Computed values

When disorder due to antisite defects in zirconium trialuminide (Al3Zr) (I4/mmm, No. 139) (D0_23 structure, long-range order parameter S = 0.00 (1 = ordered, 0 = random), static lattice, orientationally averaged) is calculated with PBEsol + Kubo-Greenwood (remark: not checked against measurements; the lattice partly rebuilt itself on relaxing; a cell changed shape, which a film might not allow), the ρ_res is 130 micro-ohm cm.
When φ-AgIn2 (I4/mcm) is calculated with r2SCAN with spin–orbit coupling + Boltzmann transport (remark: the same calculation in r2SCAN missed its lab check), the a-axis electron mean free path at 295 K, ρλ/ρph is 7.31 nm, the EMFP at 295 K, ∥ c (ρλ product / phonon-limited resistivity) is 6.77 nm, the electron mean free path along [100], weighted by contribution to the current, at 295 K is 8.00 nm and the c-axis electron mean free path at 295 K (current-weighted average) is 7.69 nm.
We ran r2SCAN on the point defect Mg(Ir) in Al1 Ir1 (Pm-3m, No. 221) and found that its relaxation volume in a 216-site supercell is 3.9 Å3, its shortest defect–Al distance is 2.64 Å and its Q_Bader(Mg), defect atom is 1.60 e.
When gaseous BH2(NCO)⁻ (doublet, anion of: (isocyanato)borane) is calculated with ωB97X-D3(BJ), the zero-point vibrational energy is 0.827 eV, the minimum harmonic frequency ω_min is 121 cm⁻¹ and the highest harmonic vibrational frequency is 2577 cm⁻¹.
We ran HSE06 on r2SCAN geometries on an O atom (bonded to 1 In, 1 Ga and 2 Zn; 3.79 Å from the defect) at interstitial H (charge -1; as a hydroxyl; nearest metals Ga at 2.3 Å, Zn at 2.4 Å, Zn at 2.7 Å, Ga at 2.8 Å and In at 2.9 Å) in a-InGaZnO4 at a low density of 5.53 g/cm³ (remark: such values missed their lab check; a learned potential made the glass; metals trap two of the electrons, and in HSE06 such forms are almost never as stable as charge +1) and found that its ¹⁷O C_Q is 2.73 MHz.
We ran r2SCAN+rVV10//rev-vdW-DF2 on C2H2 bound to the (001) face of β-Mo2N terminated by both molybdenum and nitrogen (remark: the same calculation in rev-vdW-DF2 missed its lab check on binding energies) and found that its harmonic Gibbs free energy of adsorption at 10 Pa and 200 °C is -1.76 eV, its harmonic Gibbs free energy of adsorption at 10 Pa and 300 °C is -1.51 eV and its harmonic Gibbs free energy of adsorption at 10 Pa and 400 °C is -1.27 eV.
When one Ag atom on a perfect GaSe monolayer without a substrate is calculated with RPBE on r2SCAN+rVV10 geometries (remark: the same calculation in r2SCAN+rVV10 missed its lab check), the E_ads at the most favorable site, referenced to the isolated atom, positive for binding is 0.05 eV and the transition-state energy for penetration relative to the free atom is 1.62 eV.
When polar orthorhombic (Pca21) HfO2 with Al on 12.5% of the cation sites and Nb on 12.5% of the cation sites (stress-free, one quasi-random Hf24Al4Nb4O64 cell, uniform polarization reversal through the tetragonal structure) is calculated with HSE06 on r2SCAN+rVV10 geometries (remark: the tetragonal structure is distorted), the computed band gap (at the transition state) is 4.67 eV.
When N on O's site in amorphous In-Ga-Zn oxide (In:Ga:Zn = 2:3:1) (at an O site originally bonded to Ga at 1.86 Å, In at 2.05 Å, Ga at 2.23 Å) is calculated with r2SCAN (remark: a learned potential made the glass; not checked against measurements, and a related check on crystals missed; a single hole may be bound too weakly; one site in one model; may include the glass's own relaxation), the trap depth Ec − Et (+/0) is 0.59 eV, the trap depth Ec − Et (0/−) is 0.82 eV, the trap level Et − Ev (+/0) is 1.03 eV and the trap level Et − Ev (0/−) is 0.80 eV.
We ran ωB97M-V//ωB97X-D3(BJ) on the reaction MoOS⁺(g) → MoS(g) + O⁺(g) (remark: not checked against measurements) and found that its dissociation energy at 0 K is 11.61 eV.
We ran LAK ΔSCF on r2SCAN geometries on an O atom (neighbours Zn at 1.97 Å (which has 4 O), Zn at 2.03 Å (5 O), In at 2.21 Å (6 O), In at 2.22 Å (6 O); 3.74 Å from the defect) at an O vacancy (charge +2; the missing O was bonded to 3 In; nearest metals In at 2.1 Å, In at 2.3 Å, In at 2.9 Å, Zn at 2.9 Å and Zn at 3.1 Å) in In-Zn-O in the amorphous phase (In:Zn at. ratio 1:5) (remark: not checked against measurements; a learned potential made the glass; includes a lasting rearrangement of the glass; without the cell's charged background, about 0.2 eV higher per unit of positive charge) and found that its O 1s core-level binding energy shift relative to the O average in the defect-free film is -0.68 eV.
When the point defect Cu(i) in molybdenum phosphide (MoP) (P-6m2, No. 187) is calculated with optB86b-vdW on r2SCAN geometries (remark: not checked against measurements), the heat of solution of Cu from bulk copper is 3.29 eV.
We ran transition-state theory on optB88-vdW//r2SCAN+rVV10 on the reaction O-[C6H15Si]* + Hf(NMe2)4 → O-Hf(NMe2)3* + [C6H15Si]NMe2 (Hf(NMe2)4 = tetrakis(dimethylamido)hafnium) at a full inhibitor layer of butyl(dimethylamino)dimethylsilane (bound by SiMe2(nBu)(NMe2) + H* → SiC6H15* + C2H7N; 2.1 per nm²), less one molecule per cell, on amorphous SiO2 surface with an OH density of 4.1 nm⁻² (1.45 nm² periodic slab, gas held at 10 Pa) (remark: not checked against measurements; an unconfirmed saddle; one patch of a glass that a learned potential made; the slab has a lower form; with estimated vibrations) and found that its log₁₀ of the net reaction rate per surface site (s⁻¹) at 150 °C, side reactions ignored is -16.0, its log₁₀ of the net reaction rate per surface site (s⁻¹) at 250 °C, side reactions ignored is -13.2 and its log₁₀ of the net reaction rate per surface site (s⁻¹) at 350 °C, side reactions ignored is -11.9.
We ran r2SCAN on an H atom (neighbours Ga at 1.54 Å (which has 3 O); nearest O at 2.44 and 2.52 Å) at interstitial H (charge -1; as H on metal; nearest metals Ga at 1.5 Å, Zn at 2.5 Å, In at 2.5 Å, Ga at 3.0 Å and Zn at 3.4 Å) in amorphous In-Ga-Zn oxide (In:Ga:Zn = 1:3:2) (remark: such values missed their lab check, which had only other elements; a learned potential made the glass; usually not the lowest form at this charge) and found that its ²H quadrupole coupling constant C_Q is 0.081 MHz and its η (EFG) is 0.12.
When Ca/Ti co-substituted wurtzite AlN with cation-site fractions of 4.17% Ca and 4.17% Ti (fully relaxed Al44Ca2Ti2N48 supercell, one special quasi-random structure) is calculated with r2SCAN, the ε⊥(0) relative to c at fixed strain is 8.33 and the static relative permittivity εr along c at constant strain is 10.08.
We ran r2SCAN ΔSCF on r2SCAN+rVV10 geometries on a Cl atom (bonded to W) of intact adsorbed WCl5 on bare, unpassivated (110) RuAl (1.00 nm⁻² coverage) (remark: not checked against measurements; at best metastable, as a reacted form is lower; a charge-transfer final state, so the main line may lie higher; may include a change of magnetic state) and found that its Cl 2p3/2 BE shift (after adding the work function of the surface without adsorbates, reference: Cl attached to H in HCl vapor) is -5.27 eV and its final-state relaxation contribution to the Cl 2p3/2 chemical shift from chlorine bonded to hydrogen in the free HCl molecule, vacuum-referenced by adding the adsorbate-free surface's work function is -3.91 eV.
We ran transition-state theory on rev-vdW-DF2//r2SCAN+rVV10 on tricarbonyl(2,3-dimethylbutadiene)ruthenium adsorbed on a full inhibitor layer of acetylacetone (enol) (bound by Hacac → C5H7O2* + ½ H2; 2.5 per nm²), less one molecule per cell, on bare ruthenium(0001) (slab cell with a surface area of 1.57 nm²) (remark: not checked against measurements; it binds more strongly between the inhibitors; the inhibitors move aside, over an unknown barrier; with estimated vibrations) and found that its log10 of the first-order rate constant for molecular desorption in s⁻¹ at 150 °C is 12.0.
We ran PBEsol on the point defect La(i) in silicon (Si) (at the lowest point of the migration energy curve) (remark: the same calculation in r2SCAN missed its lab check) and found that its elastic dipole P at charge +3, Fermi level at the valence band maximum, with Pij = P δij (positive for expansion of the host) is 21.6 eV.
We ran RPBE//rev-vdW-DF2 on TiI4* + AlH3* -> AlH3I* + TiI3* on γ-TiAl(110) with Al termination (remark: may include the slab's own magnetism; an adsorbed state has a lower form, perhaps behind a barrier; only an estimate, as no saddle converged; further bonds break past the saddle) and found that its activation energy relative to the separately adsorbed reactants is 0.01 eV.
We ran r2SCAN+rVV10 on the etch reaction AlF3(s) + CH4(g) → AlF2(CH3)(g) + HF(g) of crystalline AlF3 (R-3c) and found that its total reaction energy per atom removed is 5.20 eV.
We ran r2SCAN on an O atom (bonded to 1 Ga and 2 Zn; to 1 Ga and 3 Zn without the defect; 1.74 Å from the defect) at an O vacancy holding two H (charge +2; as one H on metal and a hydroxyl; the missing O was bonded to 2 Ga and 2 Zn; nearest metals Ga at 1.8 Å, Zn at 2.2 Å, Ga at 2.3 Å, Zn at 2.5 Å and Ga at 3.2 Å) in Ga-Zn-O in the amorphous phase (Ga:Zn at. ratio 5:1) (remark: such values missed their lab check; a learned potential made the glass; the sign means little, as η is near 1) and found that its ¹⁷O C_Q is -2.85 MHz and its η (EFG) is 0.96.
When the reaction [C5H7O2]* + Mo(cht)(CO)3 → [C5H7O2]Mo(cht)(CO)2* + CO (Mo(cht)(CO)3 = tricarbonyl(cycloheptatriene)molybdenum) at a full inhibitor layer of acetylacetone (enol) (bound by Hacac + OH* → C5H7O2* + H2O; 3.6 per nm²), less one molecule per cell, on amorphous Al2O3 surface with an OH density of 7.2 nm⁻² (slab cell with a surface area of 1.11 nm²) is calculated with optB88-vdW//r2SCAN+rVV10 (remark: not checked against measurements; one patch of a glass that a learned potential made; the slab has a lower form), the reaction energy to the adsorbed products, relative to the separated reactants is 0.24 eV and the net reaction energy with reactants and products at infinite separation is 0.63 eV.
We ran LAK on r2SCAN geometries on an In atom (bonded to 6 O; 3.90 Å from the defect) at an O vacancy holding one H (charge +1; as H on metal; the missing O was bonded to 1 In, 1 Ga and 1 Zn; nearest metals Ga at 1.8 Å, In at 2.3 Å, Zn at 2.6 Å, Ga at 3.3 Å and Zn at 3.5 Å) in amorphous In-Ga-Zn-O (In:Ga:Zn = 2:1:1) (remark: such values missed their lab check, which had only other elements; a learned potential made the glass) and found that its ¹¹⁵In NMR quadrupolar coupling parameter C_Q is 236 MHz.
When HF on non-hydrogen-terminated diamond(100)(2×1) with symmetric dimer rows (molecularly adsorbed at 0.99 per nm²) is calculated with rev-vdW-DF2//r2SCAN+rVV10 (remark: the same calculation in r2SCAN+rVV10 missed its lab check), the binding energy to the surface (negative if bound) is -0.18 eV.